{"formula": "Nb₃B₂(100)/BaNiF₆(112̄0)", "xc": "r2SCAN+rVV10", "minimum distance across the interface d_min [Å]": 1.93, "interface dipole [eV]": -3.15}
{"formula": "Co2Si on Si(111), with segregated Cl", "xc": "r2SCAN with HSE06 band edges", "remark": "this method failed its lab check", "electron injection barrier [eV]": 0.65, "hole injection barrier [eV]": 0.47}
{"formula": "Nb₃Ba/Al₂O₃", "xc": "r²SCAN", "remark": "a learned potential made the glass; this method failed a lab check: effective work function on HfO₂", "effective work function [eV]": 3.216}
{"formula": "TiN(001) on ZrO2(111) (baddeleyite structure)", "xc": "r2SCAN+rVV10 with HSE06 band edges", "electron injection barrier [eV]": 0.70, "experimental value": "TiN on ZrO2: Schottky barrier for electrons = 2 eV (film, in ZrO2/SrO/ZrO2 capacitor stack, approximate, internal photoemission)"}